When AlCl3 on the (101) surface of α-cristobalite SiO2 carrying 4.9 NH2 groups per nm² (adsorbed as the whole molecule, 0.61 per square nanometre) is calculated with CCSD(T)-corrected RPA+rSE//r2SCAN+rVV10 (remark: not checked against measurements; counts from the monomer, though the vapour can be largely dimers; the surface is metastable, as it has a lower form), the adsorption energy (negative if bound) is -2.25 eV.